First-principles data

IrRhZnAl (F-43m), (110) surface, 10.5 Å film
functional: OFR2
average DOS within approximately ±0.2 eV of the Fermi level: 0.398 states/eV per atom

orthorhombic ordered Ba0.5Sr0.5Al (No. 63)
functional: rev-vdW-DF2
average DOS within approximately ±0.2 eV of the Fermi level: 0.666 states/eV per atom

PtAu3 (Pmmm)
functional: HSE06 hybrid DFT
average DOS within approximately ±0.2 eV of the Fermi level: 0.291 states/eV per atom
average Fermi velocity: 9.868 10⁵ m/s

cubic VRhSb (No. 216)
functional: r2SCAN meta-GGA
average DOS within approximately ±0.2 eV of the Fermi level: 0.686 states/eV per atom
average Fermi velocity: 1.970 10⁵ m/s
degree of spin polarisation around EF: 99.30 %
largest single-site spin moment (m_max): 1.266 Bohr magnetons

rhombohedral La2CoNiO6 (No. 148)
functional: vdW-DF-cx
average DOS within approximately ±0.2 eV of the Fermi level: 0.685 states/eV per atom
largest single-site spin moment (m_max): 1.054 Bohr magnetons

cubic HfGe (No. 225), (001) surface plane, 16.1 Å thick layer
functional: r2SCAN meta-GGA
average DOS within approximately ±0.2 eV of the Fermi level: 0.192 states/eV per atom

CaPb (P4/mmm), (110) surface, 15.1 Å film
functional: SOGGA
average DOS within approximately ±0.2 eV of the Fermi level: 0.548 states/eV per atom

hexagonal Hf4AuSnN2 (No. 187), (11-20) surface plane, 4.8 Å thick layer
functional: optPBE-vdW
average DOS within approximately ±0.2 eV of the Fermi level: 0.625 states/eV per atom

orthorhombic Mg2Rh3In (No. 65), (100) surface plane, 11.0 Å thick layer
functional: HSEsol
average DOS within approximately ±0.2 eV of the Fermi level: 0.357 states/eV per atom

orthorhombic VCr2Pt8 (No. 71), (001) surface plane, 11.5 Å thick layer
functional: r2SCAN meta-GGA
average DOS within approximately ±0.2 eV of the Fermi level: 0.731 states/eV per atom
degree of spin polarisation around EF: 41.64 %
largest single-site spin moment (m_max): 3.388 Bohr magnetons

TiV2, thin (110)-oriented layer, approx. thickness 9 Å, Hf instead of the outermost Ti
functional: MS-PBEl
average DOS within approximately ±0.2 eV of the Fermi level: 1.513 states/eV per atom

tetragonal Mn2ZrGe2 (No. 139), (100) surface plane, 3.8 Å thick layer
functional: r2SCAN meta-GGA
average DOS within approximately ±0.2 eV of the Fermi level: 0.432 states/eV per atom
degree of spin polarisation around EF: 21.73 %
largest single-site spin moment (m_max): 4.069 Bohr magnetons

tetragonal Sc4PtIn3 (No. 123), (110) surface plane, 9.1 Å thick layer
functional: BEEF-vdW
remark: doubtful
average DOS within approximately ±0.2 eV of the Fermi level: 0.753 states/eV per atom

tetragonal Ti2TaCo3 (No. 123), (101) surface plane, 11.0 Å thick layer
functional: r2SCAN meta-GGA
average DOS within approximately ±0.2 eV of the Fermi level: 0.691 states/eV per atom
degree of spin polarisation around EF: 39.30 %
largest single-site spin moment (m_max): 1.524 Bohr magnetons

orthorhombic Hf3TaNi2 (No. 42), (110) surface plane, 6.6 Å thick layer
functional: BEEF-vdW
average DOS within approximately ±0.2 eV of the Fermi level: 1.085 states/eV per atom

orthorhombic TiCoNi2Al2 (No. 65), (010) surface plane, 6.2 Å thick layer
functional: HSE06 hybrid DFT
average DOS within approximately ±0.2 eV of the Fermi level: 0.436 states/eV per atom

monoclinic Cu4ZnAl (No. 12), (010) surface plane, 3.5 Å thick layer
functional: EV93
remark: doubtful
average DOS within approximately ±0.2 eV of the Fermi level: 0.519 states/eV per atom

monoclinic Sc4SbBi3 (No. 13), (010) surface plane, 8.3 Å thick layer
functional: r2SCAN meta-GGA
average DOS within approximately ±0.2 eV of the Fermi level: 0.276 states/eV per atom

tetragonal BaMg2Si2 (No. 139), (100) surface plane, 9.2 Å thick layer
functional: HSEsol
average DOS within approximately ±0.2 eV of the Fermi level: 0.202 states/eV per atom

Zr2TiZn3, thin (101)-oriented layer, ~12 Å slab cut parallel to {310} of the cubic parent structure, with Mg occupying the outermost Zn sites
functional: r2SCAN meta-GGA
remark: doubtful: the cells may be in different spin or electronic states, so their differences needn't come from the stated change
average DOS within approximately ±0.2 eV of the Fermi level: 0.494 states/eV per atom

AlCu, thin (010)-oriented layer, ca. 8 Å thick, in the ordered crystal's own setting, outermost Al sites occupied by In
functional: r2SCAN meta-GGA
average DOS within approximately ±0.2 eV of the Fermi level: 0.400 states/eV per atom

monoclinic La6Te3SeS2 (No. 12), (010) surface plane, 12.9 Å thick layer
functional: vdW-DF
average DOS within approximately ±0.2 eV of the Fermi level: 0.614 states/eV per atom

orthorhombic Hf3CoGe2 (No. 62), (100) surface plane, 15.8 Å thick layer
functional: r2SCAN meta-GGA
average DOS within approximately ±0.2 eV of the Fermi level: 0.634 states/eV per atom

tetragonal Y3Te2Se (No. 139), (001) surface plane, 9.1 Å thick layer
functional: GAM
average DOS within approximately ±0.2 eV of the Fermi level: 0.351 states/eV per atom

tetragonal La2Ni2Ga (No. 127), (100) surface plane, 10.8 Å thick layer
functional: r2SCAN meta-GGA
average DOS within approximately ±0.2 eV of the Fermi level: 0.838 states/eV per atom

Zr3Mn3Ge2Si (P-62m), (10-10) surface, 11.3 Å film
functional: DFT (PBEsol)
average DOS within approximately ±0.2 eV of the Fermi level: 0.862 states/eV per atom
degree of spin polarisation around EF: -20.05 %
largest single-site spin moment (m_max): 2.763 Bohr magnetons

orthorhombic Fe5Co6Si (No. 71), (001) surface plane, 17.7 Å thick layer
functional: HSE12s
average DOS within approximately ±0.2 eV of the Fermi level: 0.148 states/eV per atom
degree of spin polarisation around EF: 68.34 %
largest single-site spin moment (m_max): 3.543 Bohr magnetons

monoclinic Zr2PtGe (No. 11), (100) surface plane, 10.2 Å thick layer
functional: DFT (PBEsol)
average DOS within approximately ±0.2 eV of the Fermi level: 0.688 states/eV per atom

Ag5Al, (11-20) film, about 9 Å thick ({110} on the underlying cubic axes), with Pd for the outermost Ag
functional: HSE06 hybrid DFT
average DOS within approximately ±0.2 eV of the Fermi level: 0.284 states/eV per atom

monoclinic MgZnGa (No. 12), (110) surface plane, 11.1 Å thick layer
functional: DFT (PBEsol)
remark: doubtful
average DOS within approximately ±0.2 eV of the Fermi level: 0.378 states/eV per atom

orthorhombic TaW2Mo (No. 44), (010) surface plane, 9.0 Å thick layer
functional: HSE06 hybrid DFT
remark: doubtful
average DOS within approximately ±0.2 eV of the Fermi level: 0.475 states/eV per atom

rhombohedral Cu7Al6 (No. 166), (10-11) surface plane, 4.1 Å thick layer
functional: HSE06 hybrid DFT
average DOS within approximately ±0.2 eV of the Fermi level: 0.333 states/eV per atom